First-principles data

Crystal; System; Method; Result
second transition state in the aqueous cleavage of the Ge-N bond of GeF3-NHGe(OH)3 (a cluster model of the oxidised surface of a nitride of Ge) by water; "3 further explicit waters, in pure water, associative path; at this point: H transfer"; B3LYP-D4/C-PCM; "Ge(central)–N(leaving) bond length 1.816 Å; imag. freq. (abs. value) 375 1/cm"
fourth intermediate in the aqueous cleavage of the Ge-N bond of GeF3-NHGe(OH)3 (a cluster model of the oxidised surface of a nitride of Ge) by water; "3 further explicit waters, in pure water, associative path; at this point: adduct"; B3LYP-D4/C-PCM; Ge(central)–N(leaving) bond length 2.082 Å